DFT results

At the PBEsol level, PtNiCu3Al5 [Cm] shows a heat of formation of -0.48 eV per atom.
According to PBEsol, Mg1 Pt5 Sn1 [No. 123] has a heat of formation of -0.46 eV per atom.
At the r2SCAN+rVV10 level, Cs2HfClBr5 [I4mm] shows a heat of formation of -2.18 eV per atom.
According to r2SCAN, Ag1 Ca1 Pd1 Sn2 [No. 5] has a heat of formation of -0.48 eV per atom.
According to PBEsol, Fe1 In1 Mn1 V1 [No. 216] (remark: doubtful) has a heat of formation of 0.10 eV per atom.
According to PBEsol, C$_{22}$H$_{25}$Br$_{2}$NO$_{2}$S$_{2}$Ge [No. 2] (remark: doubtful: it includes the strain energy of another functional's geometry) has a heat of formation of -0.10 eV per atom.
According to PET-MAD-S 1.6 (machine-learned potential), AlInS2 [R-3m] has a heat of formation of -0.91 eV per atom.
At the r2SCAN level, O8 Sn2 Ta1 V1 [No. 71] shows a heat of formation of -2.36 eV per atom.
At the AM05 level, Ge3 Si5 W4 [No. 8] shows a heat of formation of -0.29 eV per atom.
At the SCAN+rVV10 level, Cu3 S3 Ta1 Te1 [No. 160] (remark: doubtful: it includes the strain energy of another functional's geometry) shows a heat of formation of -0.60 eV per atom.
At the GAM level, Co1 Pd1 Si2 Zr1 [No. 22] (ordered variant in F222) (remark: doubtful: it includes the strain energy of another functional's geometry) shows a heat of formation of -0.81 eV per atom.
According to MACE-MPA-0 (machine-learned potential), TiIr2Al [Fm-3m] has a heat of formation of -0.93 eV per atom.
According to PBEsol, K2PuCl6 [C2/m] has a heat of formation of -1.94 eV per atom.
At the r2SCAN level, Br4 Cl2 K2 Se1 [No. 87] shows a heat of formation of -1.18 eV per atom.
According to BLYP, Rh2 Ta1 [No. 63] (remark: doubtful: it includes the strain energy of another functional's geometry) has a heat of formation of -0.50 eV per atom.
According to LDA, Br3 Na2 Tl1 [No. 71] (remark: doubtful: it includes the strain energy of another functional's geometry) has a heat of formation of -1.49 eV per atom.
According to MACE-MPA-0 (machine-learned potential), Fe1 Ga2 Ti6 [No. 189] has a heat of formation of -0.34 eV per atom.
At the PBEsol level, Ni6ZnSn [P-6m2] shows a heat of formation of -0.16 eV per atom.
According to r2SCAN+D3(BJ), S3 Se2 Te1 Ti3 [No. 156] has a heat of formation of -1.36 eV per atom.
At the PBEsol level, ScNiNS [P4/mmm] shows a heat of formation of -0.92 eV per atom.
At the r2SCAN level, Cd4 Mg6 S3 Se6 Te1 [No. 6] (remark: doubtful: it includes the strain energy of another functional's geometry) shows a heat of formation of -1.16 eV per atom.
At the RPA@r2SCAN level, Cu1 Ir1 Mg2 O6 [No. 146] shows a heat of formation of -1.51 eV per atom.
At the r2SCAN level, Ca1 Lu3 Se4 [No. 65] shows a heat of formation of -1.90 eV per atom.
At the vdW-DF level, KInSe [Cmcm] (remark: doubtful: it includes the strain energy of another functional's geometry) shows a heat of formation of -0.91 eV per atom.